Computed values

With SevenNet-0 (machine-learned potential), we obtain for Al2 As1 In3 Sb4 (R3m, No. 160) ((101̄0) in-plane biaxial strain of +1%) an energy relative to the unstrained structure of 1.229 meV atom⁻¹ and an average in-plane stress (tensile positive) of 0.606 GPa.